Simulation summary

Formula & Case & Theory & Average nearest-neighbor distance [Å] & Distance between the top and bottom atomic planes of the slab [Å] & Shortest nearest-neighbor distance [Å] \\
\hline
MnP-type PdSi & (001) slab, 9.1 Å film & LDA & 2.398 & 7.908 & 2.384 \\